DFT results

formula & system & method & remark & result \\
\hline
film of SiO$_2$ on (110) Si$_{0.75}$Ge$_{0.25}$ fully strained to Si & added Cl atom (bonded to 1 Si at 2.03 Å; 2.4 Å into the amorphous SiO2 from the interface) at a Si dangling bond (backed by two O and one Si) with added Cl (charge 0; 1.8 Å into the amorphous SiO2 from the interface) in a stack & r²SCAN ΔSCF on HSE06 geometries & atoms' shifts narrowly missed their lab check; one small model of the interface & Cl 2p3/2 line position on the binding-energy scale (Si$_{0.75}$Ge$_{0.25}$ VBM at zero, calibrated to one measured line) 199.28 eV \\
pristine TiN (100) facet & Cl atom (bonded to Ge, and to Ti of the surface; one of 4 alike) of intact adsorbed GeCl4, adsorption density 0.86 nm⁻² & r²SCAN ΔSCF on r²SCAN+rVV10 geometries & its lab check passed, but had no case like this; partly dissociated, with a bond stretched by over 18% & Cl 2p3/2 core-level binding energy relative to E$_F$ (calibrated against one experimental peak) 198.88 eV \\
amorphous Al2O3 with 7.2 F per nm² & Cl atom (bonded to Cl, and to Al of the surface) of intact adsorbed Cl2, coverage 0.90 per nm² & PBEsol ΔSCF on r²SCAN+rVV10 geometries & its lab check passed, but had no case like this; one small patch, and a learned potential made the glass; the surface is metastable, as it has a lower form; less sure, as electrons probably drifted into a level that the hole pulls down & Cl 2p3/2 BE (vs. E$_{vac}$ of the adsorbate-free surface, one-point calibration to experiment) 207.69 eV \\
bare Ir(111) surface & Cl atom (bonded to 3 Ir of the surface) of the adsorbed product of the step TiCl4 → TiCl3* + Cl*, adsorption density 0.98 nm⁻² & RPBE ΔSCF on r²SCAN+rVV10 geometries & its lab check passed, but had no case like this; the product may have lower forms & Cl 2p3/2 core-level binding energy relative to E$_F$ (calibrated against one experimental peak) 198.82 eV \\
(2×1)-reconstructed Si(100) surface with each dimer atom capped by one Cl & surface Cl atom (bonded to Si of the adsorbate; 1.7 Å above the adsorbate-free surface's top heavy atom) beside reacted SiH2 (turned into ClH2Si (with Cl from the slab, on Si)), adsorption density 0.85 nm⁻² & HSE06 ΔSCF on r²SCAN+rVV10 geometries & its lab check passed, but had no case like this; other products may be lower & Cl 2p3/2 BE (vs. E$_{vac}$ of the adsorbate-free surface, one-point calibration to experiment) 204.80 eV \\
Ge(100)-(2×1), with one OH and one H on each dimer, and every OH on the same side of the row & Cl atom (in Cl3Si; bonded to Si; one of 3 alike) of the adsorbed product of the step O-H* + SiCl4 → O-SiCl3* + HCl, coverage 0.78 per nm² & HSE06 ΔSCF on r²SCAN+rVV10 geometries & its lab check passed, but had no case like this; the product may have lower forms & Cl 2p3/2 BE (vs. E$_{vac}$ of the adsorbate-free surface, one-point calibration to experiment) 205.08 eV \\
bare Pt(111) surface & Cl atom (bonded to Si, and to Pt of the surface) of intact adsorbed SiMe3Cl, adsorption density 0.94 nm⁻² & RPBE ΔSCF on r²SCAN+rVV10 geometries & its lab check passed, but had no case like this; at best metastable, as a reacted form is lower & Cl 2p3/2 core-level binding energy relative to E$_F$ (calibrated against one experimental peak) 198.94 eV \\
bare bixbyite In2O3(111) & Cl atom (in BCl2; bonded to B; one of 2 alike) of reacted BCl3 (split into BCl2 (on O) and Cl (on In)), coverage 0.56 per nm² & HSE06 ΔSCF on r²SCAN+rVV10 geometries & its lab check passed, but had no case like this; other products may be lower & Cl 2p3/2 BE (vs. E$_{vac}$ of the adsorbate-free surface, one-point calibration to experiment) 204.94 eV \\
surface-hydroxylated m-HfO$_2$(001) (7.6 OH_br/nm²) & Cl atom (bonded to B; accepting an H bond from O; one of 2 alike) of intact adsorbed BCl3, adsorption density 0.95 nm⁻² & r²SCAN ΔSCF on r²SCAN+rVV10 geometries & its lab check passed, but had no case like this & Cl 2p3/2 BE (vs. E$_{vac}$ of the adsorbate-free surface, one-point calibration to experiment) 204.29 eV \\
bare Co(0001) surface & Cl atom (bonded to Mo) of intact adsorbed MoOCl4, adsorption density 1.19 nm⁻² & RPBE ΔSCF on r²SCAN+rVV10 geometries & its lab check passed, but had no case like this; at best metastable, as a reacted form is lower; a charge-transfer final state, so the main line may lie higher & Cl 2p3/2 core-level binding energy relative to E$_F$ (calibrated against one experimental peak) 197.74 eV \\
bare Cu(100) surface & Cl atom (bonded to 4 Cu of the surface) of the adsorbed product of the step SiH2Cl2 → SiH2Cl* + Cl*, adsorption density 0.99 nm⁻² & PBEsol ΔSCF on r²SCAN+rVV10 geometries & its lab check passed, but had no case like this; the product may have lower forms & Cl 2p3/2 core-level binding energy relative to E$_F$ (calibrated against one experimental peak) 198.76 eV \\
β-Si$_3$N$_4$ (0001) facet functionalized with NH$_2$ at 6.0/nm² and NH at 6.0/nm² & Cl atom (in Cl2OV; bonded to V; one of 2 alike) of the adsorbed product of the step N-H* + VOCl3 → N-VOCl2* + HCl, adsorption density 0.67 nm⁻² & r²SCAN ΔSCF on r²SCAN+rVV10 geometries & its lab check passed, but had no case like this; the product may have lower forms; less sure, as electrons probably drifted into a level that the hole pulls down & Cl 2p3/2 BE (vs. E$_{vac}$ of the adsorbate-free surface, one-point calibration to experiment) 203.27 eV \\